Calculated properties

InGaZnO$_{4}$ (amorphous, quench rate = 270 K/ps), In atom (with a share of the trapped electrons; neighbours O at 2.17, 2.25 and 2.48 Å; nearest metal Zn at 2.65 Å; 3.49 Å from the defect) at interstitial H (charge -1; as a hydroxyl; nearest metals Ga at 2.5 Å, Zn at 2.6 Å, Zn at 2.7 Å, In at 2.7 Å and Zn at 2.8 Å) by HSE06 on r2SCAN geometries (remark: such values missed their lab check, which had only other elements; a learned potential made the glass; it may ionize in a larger cell; metals trap two of the electrons, and in HSE06 such forms are almost never as stable as charge +1; includes a lasting rearrangement of the glass; the sign means little, as η is near 1) -> quadrupole coupling C_Q of ¹¹⁵In 371 MHz, field-gradient asymmetry η 0.94